Computed values

| compound | symmetry | system | theory | remark | surface energy relative to the bulk and H2 molecules [J/m²] |
|---|---|---|---|---|---|
| Ge | Ia-3 | (110) surface, 9.8 Å film, hydrogen-capped | LDA | doubtful: it includes the strain energy of another functional's geometry | 0.134 |
| 2H-SiC(10-10) | P6$_{3}$mc | hydrogen-terminated film, 10.7 Å thick | r2SCAN | doubtful: it includes the strain energy of another functional's geometry | -0.001 |
| zinc-blende Si$_{0.5}$Ge$_{0.5}$(110) | - | hydrogen-terminated film, 7.9 Å thick | SevenNet-l3i5 (machine-learned potential) | - | 0.280 |
| SnSi$_{2}$Ge$_{3}$(11-20) | P3m1 | hydrogen-terminated film, 8.1 Å thick | r2SCAN | doubtful: it includes the strain energy of another functional's geometry | 0.195 |
| lonsdaleite (C) | P6$_{3}$/mmc | (10-10) slab, hydrogen-terminated film, 13.1 Å thick | revPBE | doubtful: it includes the strain energy of another functional's geometry | -0.588 |
| R8 Si | R-3 | (11-20) surface, 11.7 Å film, hydrogen-capped | LDA | doubtful: it includes the strain energy of another functional's geometry | -0.026 |
| ordered Sn$_{0.5}$Ge$_{0.5}$(110) | F-43m | hydrogen-terminated film, 10.8 Å thick | PBE | doubtful: it includes the strain energy of another functional's geometry | 0.421 |